First-principles data

Compound  System  Functional  Remark  log10 of the rate constant from the adsorbed state in s⁻¹ at 250 °C
a-SiO2 slab with 4.1 surface OH per nm²  reaction [C11H19O2]* + Hf(NMe2)4 → NMe2* + [C11H19O2]Hf(NMe2)3* (Hf(NMe2)4 = tetrakis(dimethylamido)hafnium) at a full inhibitor layer of 2,2,6,6-tetramethyl-3,5-heptanedione (enol) (bound by Hthd + OH* → C11H19O2* + H2O; 1.4 per nm²), less one molecule per cell,, 1.45 nm² surface unit cell, gas-phase pressure of 10 Pa  transition-state theory on HSE06-D3(BJ)//r2SCAN+rVV10  not checked against measurements; from a constrained structure, not a true saddle; one patch of a glass that a learned potential made; the slab has a lower form; with estimated vibrations  -8.9
amorphous Si3N4 surface with 4.3 NH2 nm⁻² and 4.3 NH nm⁻²  reaction [CHO2]* + Ru(EtCp)2 → EtCp* + [CHO2]Ru(EtCp) (Ru(EtCp)2 = bis(ethylcyclopentadienyl)ruthenium) at a full inhibitor layer of HCOOH (bound by HCOOH + NH2* → CHO2* + NH3; 4.3 per nm²), 1.16 nm² surface unit cell, gas-phase pressure of 10 Pa  transition-state theory on ωB97M-V//r2SCAN+rVV10  not checked against measurements; a higher saddle may lie on the way; from a constrained structure, not a true saddle; its edge-sharing tetrahedra may be unusually reactive; one patch of a glass that a learned potential made; the slab has a lower form; with estimated vibrations  -30.7